Simulation summary

Hg$_4$ZrCl$_6$ (space group P-31m) / r2SCAN+rVV10 / calculated band gap 0.00 eV
SiIBr$_3$ (space group R3m) / DFT-HSE06 / calculated band gap 3.74 eV